First-principles data

- Ca3Cu2Ni2As4 in P-3m1, Ti substituting for Ca (next to 6 As and 6 Cu), 1 in 9: BEEF-vdW electronic DOS in a window of about ±0.4 eV centered on the Fermi energy 0.469 states/eV per atom, spin polarisation of the electronic states near the Fermi level 18.35 %, net spin magnetization integrated over the cell 1.313 Bohr magnetons, largest on-site spin moment 1.130 Bohr magnetons
- SrAuIn in #62, (100) surface, 3.8 Å film: HSE12s (remark: doubtful: it includes the strain energy of another functional's geometry) surface energy per unit area 0.8 J/m2
- TaCu2Al in #99: DFT-PBEsol (remark: without LO-TO splitting) ω_max(Γ) 316 cm-1
- Mg3IrZn8 in #156, neutral Zn on the Mg site (next to 1 Ir, 3 Mg and 12 Zn), 36-atom cell, from the pure elements: r2SCAN+SOC (remark: doubtful: it includes the strain energy of another functional's geometry) E_form 0.8 eV
- MgNi2Cu3 in R-3m, (0001) surface, 6.3 Å film: DFT-r2SCAN (remark: doubtful) electronic DOS in a window of about ±0.2 eV centered on the Fermi energy 0.580 states/eV per atom
- Nb2Se in P4/nmm: r2SCAN-L (remark: doubtful: it includes the strain energy of another functional's geometry) E_form -0.6 eV/atom
- Cd3ZnS4 in #160, (11-20) surface, 6.0 Å film: DFT-r2SCAN electron affinity 3.9 eV
- Ni5PdSi3 in Amm2: DFT-PBEsol B_0 185 GPa
- Mg3Hf2TaN6 in #12: DFT-HSE06 electronic DOS in a window of about ±0.4 eV centered on the Fermi energy 0.132 states/eV per atom
- KAg3Te2 in #12, (110) surface, 4.3 Å film: DFT-HSE06 calculated E_g 2.6 eV
- LaTi2Rh2 in #139, Ba dopant on a La site, 1 in 5: DFT-PBEsol electronic DOS in a window of about ±0.4 eV centered on the Fermi energy 0.907 states/eV per atom
- In2Al3PAs4 in R3m, neutral As vacancy (next to 4 In), 40-atom cell: DFT-HSE06 calculated gap between the highest occupied and lowest unoccupied levels 0.000 eV